We ran r²SCAN on a Ga atom (bonded to 4 O; 3.03 Å from the defect) at interstitial H (charge -1; as H on metal; nearest metals In at 1.8 Å, Zn at 2.0 Å, Ga at 2.9 Å, Ga at 3.0 Å and Ga at 3.2 Å) in amorphous InGaZnO4 (remark: such values missed their lab check; a learned potential made the glass; usually not the lowest form at this charge; includes a lasting rearrangement of the glass) and found that its ⁷¹Ga quadrupole coupling C_Q (eQV_zz/h) is -13.0 MHz and its asymmetry parameter η of the electric field gradient tensor is 0.43. We ran rev-vdW-DF2//r2SCAN+rVV10 on the etch reaction LaF3(s) + Hacac(g) → LaF2(acac)(g) + HF(g) of LaF3 (bulk) (space group P-3c1) (remark: only r2SCAN+rVV10 has a lab check's verdict) and found that its overall reaction energy, normalized per atom removed is 3.58 eV.